Crystal; Symmetry; Theory; Calculated bandgap energy [eV]
tetragonal Ag3NiAl4; P4/mmm; LDA (VWN); 0.0